DFT results

According to DFT-PBE, Ir2NiRhAl8 [C222] has a formation energy from the elements of -0.60 eV atom⁻¹.
According to DFT-PBEsol, ordered Ge2.5Si0.5N4 [I-4] (remark: doubtful) has a formation energy from the elements of -0.26 eV atom⁻¹.
According to DFT-PBE, ordered Hf0.5Ti0.5O2 [P-4m2] has a calculated band gap E_g of 2.37 eV. Experimentally, Hf0.5Ti0.5O2 (orthorhombic, Pbcn) has an optical gap of 3.42 eV (film, as deposited, indirect allowed transition, XPS Hf:Ti 0.48:0.52, optical absorption).
At the DFT-PBEsol level, ordered Al2.5In1.5PNSb2 [Cm] shows a formation energy from the elements of -0.14 eV atom⁻¹.
According to rev-vdW-DF2, Sn5O6 [P21/c] has a harmonic mean of the directional hole effective masses of 0.833 m_e.
At the GFN1-xTB (tight binding) level, WC-type VN shows an energy relative to the rock-salt phase of 126.5 meV atom⁻¹.
At the DFT-PBE level, Mg2SnSiN4 [C2] shows an atomic volume of 12.5 Å³ per atom.
According to DFT-r2SCAN, BeSc2P2S [P-6m2] (at 1.5 GPa) has a cell length a of 3.827 Å, a unit-cell edge length c of 9.882 Å, a theoretical density of 2.556 g cm⁻³, a mean nearest-neighbour distance of 2.297 Å, a shortest Sc–neighbor distance in the first coordination shell of 2.546 Å and a first-shell Sc bond distance (max.) of 2.794 Å.